{"compound": "HfZrC2", "space_group": "R-3m", "system": "cell parameters taken from ZrTaC2", "method": "r²SCAN", "DOS near EF (about ±0.2 eV) [states/eV per atom]": 0.127}
{"compound": "In2Al5", "space_group": "I4/mmm", "method": "PBEsol", "DOS near EF (about ±0.2 eV) [states/eV per atom]": 0.394}
{"compound": "β′-AgZn", "space_group": "Pm-3m", "method": "WC", "DOS near EF (about ±0.2 eV) [states/eV per atom]": 0.241, "avg. Fermi velocity vF [10⁵ m/s]": 14.14}
{"compound": "AuBSi", "space_group": "P63/mmc", "method": "PBEsol", "DOS near EF (about ±0.2 eV) [states/eV per atom]": 0.154}
{"compound": "HfZrCN", "space_group": "R3m", "method": "r²SCAN+rVV10", "DOS near EF (about ±0.2 eV) [states/eV per atom]": 0.225, "avg. Fermi velocity vF [10⁵ m/s]": 8.991}
{"compound": "AlCdZr4C2", "space_group": "P-6m2", "system": "+0.75% (0001) biaxial strain", "method": "PBEsol", "DOS near EF (about ±0.2 eV) [states/eV per atom]": 0.599}
{"compound": "TiW2N3", "space_group": "P-6m2", "method": "PBE", "DOS near EF (about ±0.2 eV) [states/eV per atom]": 0.372}
{"compound": "Ti2SiSn", "space_group": "Pmmm", "method": "r²SCAN", "DOS near EF (about ±0.2 eV) [states/eV per atom]": 0.588}